{"compound": "BeCsBrCl2", "space_group": "Cc", "method": "MS2", "remark": "doubtful: it includes the strain energy of another functional's geometry", "mixing enthalpy with respect to Cmc21 CsBeCl3 and Cmc21 CsBeBr3 [meV atom⁻¹]": 1.014}